{"compound": "rutile-type ruthenium oxide", "method": "r2SCAN", "density of states within about 0.2 eV of the Fermi energy [states/eV per atom]": 0.485}
{"compound": "ordered Sn0.5Ge0.5", "space_group": "Pmma", "method": "PBE", "remark": "doubtful", "density of states within about 0.2 eV of the Fermi energy [states/eV per atom]": 0.115}
{"compound": "HfZr2C3", "space_group": "P-3m1", "method": "AM05", "density of states within about 0.2 eV of the Fermi energy [states/eV per atom]": 0.147}
{"compound": "AuPd2CuSn2", "space_group": "P-3m1", "method": "PBE", "density of states within about 0.2 eV of the Fermi energy [states/eV per atom]": 0.265}
{"compound": "MoVC2", "space_group": "R-3m", "method": "LDA", "density of states within about 0.2 eV of the Fermi energy [states/eV per atom]": 0.573, "average v_F [10⁵ m/s]": 5.075}
{"compound": "rocksalt lutetium monosulfide", "system": "+1.5% biaxial strain in (001), no Poisson relaxation", "method": "r2SCAN", "density of states within about 0.2 eV of the Fermi energy [states/eV per atom]": 0.416, "average v_F [10⁵ m/s]": 9.307, "E_strained − E_unstrained [meV/atom]": 7.836, "mean in-plane stress (negative in compression) [GPa]": 4.084}
{"compound": "NbTiMo2", "space_group": "Fm-3m", "method": "LAK", "density of states within about 0.2 eV of the Fermi energy [states/eV per atom]": 1.216, "average v_F [10⁵ m/s]": 4.815}
{"compound": "nickel bismuthide (NiBi)", "space_group": "P63/mmc", "system": "lattice parameters set to NiSb values", "method": "PBEsol", "density of states within about 0.2 eV of the Fermi energy [states/eV per atom]": 0.522, "average v_F [10⁵ m/s]": 6.961, "highest spin magnetic moment among all atomic sites [μB]": 0.000}